{"formula": "Rh3Si2", "sg": "P-3m1", "case": "-2% biaxial strain in the (0001) plane", "xc": "LAK", "DOS within ~0.2 eV of E_F [states/eV per atom]": 0.249, "energy relative to the unstrained structure [meV per atom]": 9.594, "average in-plane stress (σ_xx + σ_yy)/2 (tensile > 0) [GPa]": -5.080}
{"formula": "EuTiO3", "sg": "Pm-3m", "case": "+2% uniaxial strain along [110], other dimensions held", "xc": "GGA-PBE", "remark": "doubtful", "DOS within ~0.2 eV of E_F [states/eV per atom]": 0.799, "spin polarization near the Fermi level [%]": 73.78}
{"formula": "TaMoS₂Te₂", "sg": "P3m1", "xc": "LAK", "DOS within ~0.2 eV of E_F [states/eV per atom]": 0.521}
{"formula": "ZrW2TiSi4", "sg": "Pm", "case": "-0.75% biaxial strain in the (001) plane", "xc": "r²SCAN", "DOS within ~0.2 eV of E_F [states/eV per atom]": 0.614}
{"formula": "InGa₂PBi₂", "sg": "I4̄m2", "xc": "GGA-PBE", "DOS within ~0.2 eV of E_F [states/eV per atom]": 0.132, "G_Hill [GPa]": 17.31, "Young's modulus (Voigt–Reuss–Hill average) [GPa]": 45.56, "elastic tensor component C11 [GPa]": 62.97, "elastic tensor component C12 [GPa]": 28.65, "elastic tensor component C13 [GPa]": 32.36}
{"formula": "molybdenum dioxide (MoO₂)", "sg": "P4₂/mnm", "case": "using the PbO₂ cell parameters", "xc": "LAK", "DOS within ~0.2 eV of E_F [states/eV per atom]": 0.223, "spin polarization near the Fermi level [%]": 100, "maximum spin magnetic moment on a single atom [Bohr magnetons]": 2.053}
{"formula": "selenium (Se)", "sg": "C2/m", "case": "under 0.5 GPa pressure", "xc": "r²SCAN", "remark": "doubtful", "DOS within ~0.2 eV of E_F [states/eV per atom]": 0.131}
{"formula": "HfTiNbN3", "sg": "P3m1", "case": "-1.6% biaxial strain in the (0001) plane", "xc": "GGA-PBE", "DOS within ~0.2 eV of E_F [states/eV per atom]": 0.409, "energy relative to the unstrained structure [meV per atom]": 7.702, "average in-plane stress (σ_xx + σ_yy)/2 (tensile > 0) [GPa]": -6.876}
{"formula": "ruthenium palladium germanide RuPdGe", "sg": "P4/nmm", "case": "+3% biaxial (001) strain at constant perpendicular cell length", "xc": "GGA-PBEsol", "DOS within ~0.2 eV of E_F [states/eV per atom]": 1.384, "maximum spin magnetic moment on a single atom [Bohr magnetons]": 0.000}
{"formula": "indium suboxide (In₂O)", "sg": "Pn3̄m", "xc": "revPBE", "DOS within ~0.2 eV of E_F [states/eV per atom]": 0.617}
{"formula": "chromium iron nickel carbide Cr₃Fe₃Ni₂C₂", "sg": "P4̄m2", "case": "+0.8% axial strain in the [110] direction", "xc": "GGA-PBEsol", "remark": "doubtful", "DOS within ~0.2 eV of E_F [states/eV per atom]": 1.069, "spin polarization near the Fermi level [%]": -20.32, "maximum spin magnetic moment on a single atom [Bohr magnetons]": 1.677, "energy relative to the unstrained structure [meV per atom]": 0.499, "uniaxial stress σ (positive in tension) [GPa]": 2.175}
{"formula": "AlVN₂H", "sg": "P6̄m2", "case": "ε_biax = -1% in the (0001) plane", "xc": "GGA-PBEsol", "DOS within ~0.2 eV of E_F [states/eV per atom]": 0.256, "spin polarization near the Fermi level [%]": -36.26, "maximum spin magnetic moment on a single atom [Bohr magnetons]": 0.627, "energy relative to the unstrained structure [meV per atom]": 2.773, "average in-plane stress (σ_xx + σ_yy)/2 (tensile > 0) [GPa]": -4.904}